{"formula": "the reaction cyclo[CCCH2CHCHCHCHCH]* + O* → cyclo[CCCH2CHCCHCHCH]* + OH* on Rh(100)", "xc": "harmonic transition-state theory on r²SCAN+rVV10//rev-vdW-DF2", "remark": "the same calculation in rev-vdW-DF2 missed its lab check on barriers", "log10 of the forward rate constant in s⁻¹ (200 °C, per site at unit coverages)": -1.1, "log10 of the forward rate constant in s⁻¹ (300 °C, per site at unit coverages)": 1.4, "log10 of the forward rate constant in s⁻¹ (400 °C, per site at unit coverages)": 3.1, "log10 of the backward rate constant in s⁻¹ (300 °C, per site at unit coverages)": 1.4}
{"formula": "reaction MoCp2Cl2* → MoCpCl2* + (Cp)* on Mo(110) precovered with 5.7 CH3 per nm²", "case": "1.75 nm² cell", "xc": "harmonic transition-state theory on optB88-vdW//rev-vdW-DF2", "remark": "the same calculation in rev-vdW-DF2 missed its lab check on clean surfaces' barriers; an adsorbed state may be short-lived; no saddle, and the path may rise further; may be too fast, as any rise to the separated fragments isn't counted", "log10 of the forward rate constant in s⁻¹ (200 °C)": 7.0, "log10 of the forward rate constant in s⁻¹ (300 °C)": 8.1, "log10 of the forward rate constant in s⁻¹ (400 °C)": 9.0}
{"formula": "the reaction Ru(acac)2(CO)2* → Ru(CH3C(O)CHC(CH2)O)(acac)(CO)2* + H* on Ru(10-15)", "case": "acac: acetylacetonate", "xc": "harmonic transition-state theory on RPBE//rev-vdW-DF2", "remark": "the barrier may be far too high, as the path may not begin at the reactant's lowest pose", "log10 of the forward rate constant in s⁻¹ (200 °C)": 2.2, "log10 of the forward rate constant in s⁻¹ (300 °C)": 3.9, "log10 of the forward rate constant in s⁻¹ (400 °C)": 5.2}
{"formula": "reaction Ru(dmbd)(CO)3* → Ru(CH3C(CH2)C(CH2)CH2)(CO)3* + H* on Al-terminated RuAl(100) precovered with 14.9 Al per nm²", "case": "1.61 nm² cell, dmbd: 2,3-dimethylbutadiene", "xc": "harmonic transition-state theory on r²SCAN+rVV10//rev-vdW-DF2", "remark": "the same calculation in rev-vdW-DF2 missed its lab check on clean surfaces' barriers; the surface itself rearranges; an adsorbed state may be short-lived; the barrier may be far too high, as the path may not begin at the reactant's lowest pose; the layer is metastable; DFT didn't follow the whole path; may be too fast, as any rise to the separated fragments isn't counted", "log10 of the forward rate constant in s⁻¹ (200 °C)": -1.7, "log10 of the forward rate constant in s⁻¹ (300 °C)": 0.8, "log10 of the forward rate constant in s⁻¹ (400 °C)": 2.6}
{"formula": "CH₂C(ads) → CH₂(ads) + C(ads) on Ir(100)", "xc": "harmonic transition-state theory on optB88-vdW//rev-vdW-DF2", "remark": "the same calculation in rev-vdW-DF2 missed its lab check on barriers", "log10 of the forward rate constant in s⁻¹ (200 °C)": -1.6, "log10 of the forward rate constant in s⁻¹ (300 °C)": 1.0, "log10 of the forward rate constant in s⁻¹ (400 °C)": 2.8, "log10 of the backward rate constant in s⁻¹ (300 °C, per site at unit coverages)": -0.3}